| Compound | System | Functional | Remark | Result |
|---|---|---|---|---|
| amorphous In-Ga-Zn oxide (In:Ga:Zn = 2:1:1) | Ga atom (bonded to 5 O at 1.81 to 2.16 Å), defect-free, quenched sample 7 | LAK on r²SCAN geometries | such values missed their lab check; a learned potential made the glass | ⁷¹Ga quadrupole coupling constant (C_Q) 19.2 MHz |
| surface dissociation step AlClI3* + * → AlI3* + Cl* on Al/Co-terminated CoAl(110) | - | RPBE//rev-vdW-DF2 | this method puts whole depositions too far uphill; an adsorbate has partly split | reaction energy with each species adsorbed separately -0.89 eV |
| Si(100)-(2×1):H with one H per dimer atom | reaction Si-H* + RuCpEt(CO)2 → Si-RuEt(CO)2* + CpH (RuCpEt(CO)2 = dicarbonyl(cyclopentadienyl)(ethyl)ruthenium), 1.18 nm² surface unit cell, gas-phase pressure of 10 Pa | transition-state theory on optB88-vdW//r²SCAN+rVV10 | not checked against measurements | E_a for desorption of the gaseous product (Arrhenius, 250 °C) 0.61 eV; log10(k_des/s⁻¹) of the gaseous product at 250 °C 11.8 |
| dissociation of cyclo[CH2CH2CH2CHCHCH]* into chd* and H* on the Mo(321) surface | chd: 1,3-cyclohexadiene | RPBE//rev-vdW-DF2 | - | intrinsic activation energy of the surface step, from the adsorbed reactant 0.46 eV |